Calculated properties

When Sc3S2 (R-3m) is calculated with HSE06, the computed band gap is 0.0 eV.
When a neutral O vacancy (next to 1 Hf and 2 Ti) in Hf2TiGeO8 (Pmmm) (36-atom supercell, elemental reference states) is calculated with MACE-MPA-0 (machine-learned potential), the formation energy is 4.3 eV.
We ran PET-OMat-S (machine-learned potential) on Zr2Sn (P63/mmc) and found that its elastic constant C44 is 42.90 GPa, its Poisson's ratio (Hill average) is 0.289, its longitudinal speed of sound in a polycrystal is 4.733 km/s, its transverse speed of sound in a polycrystal is 2.580 km/s and its elastic Debye temperature is 304.2 K.
We ran LDA on the (100) surface plane of Pt3In (I4/mmm) (6.1 Å slab) and found that its density of states within about 0.2 eV of the Fermi level is 0.877 states/eV per atom.